DFT results

* tetragonal LiAg₂AsO₄ (I-42m): SevenNet-l3i5 (machine-learned potential) (remark: without LO-TO splitting) top zone-centre optical mode 715 cm⁻¹
* hexagonal K₁₀N₃I (P-6m2), +3.6% axial strain along [0001] at fixed cross-section: GGA-PBEsol calculated band gap 0.00 eV
* tetragonal Sr₃HfZr₂O₉ (P4/mmm), with the lattice vectors of Sr₃HfTi₂O₉: r²SCAN calculated band gap 4.18 eV
* RhCo2CuAl2 (P-4m2): GGA-PBE magnetic moment 0.56 μ_B/atom
* 2H-CuAlO2 (P63/mmc): GGA-PBEsol elastic modulus C33 579.4 GPa, elastic modulus C44 39.39 GPa, polycrystalline Poisson's ratio ν (Hill average) 0.302, v_L (polycrystal) 7.550 km s⁻¹, speed of sound (shear waves, polycrystal) 4.023 km s⁻¹, Debye temperature from elastic wave velocities 623.1 K
* orthorhombic Nb₃W₄Mo (Cmm2), ε_biax = +1% in the (001) plane: PET-OMat-S (machine-learned potential) mean atomic volume 17.0 A^3/atom
* orthorhombic SnGe₉ (Imm2): PET-OMAD-S (machine-learned potential) bulk elastic modulus 59 GPa
* CaPbHf2O6 (P4/mmm), on the lattice of CaPbTi2O6: HSE calculated band gap 4.41 eV
* tetragonal HfZrSi₂O₈ (I-4m2), ε_biax = +3% in the (001) plane: optB88-vdW energy relative to the unstrained structure 21.54 meV per atom, average in-plane normal stress (+ tensile, − compressive) 9.811 GPa
* orthorhombic Sc₂GaAl (Cmmm), ε_biax = +1.6% in the (100) plane: GGA-PBE density of states within about 0.2 eV of the Fermi energy 0.658 states/eV per atom, mean Fermi speed 3.099 10⁵ m/s, energy relative to the unstrained structure 3.799 meV per atom, average in-plane normal stress (+ tensile, − compressive) 2.006 GPa
* hexagonal SbIn₂Bi₃ (P-6m2): PET-OMAD-S (machine-learned potential) minimum optical phonon frequency ω_min at the Γ point (imaginary modes negative) 39.35 cm⁻¹
* Ge3Si3N8 (Pm), +1% biaxial strain in the (100) plane: optB88-vdW calculated lowest direct bandgap 2.944 eV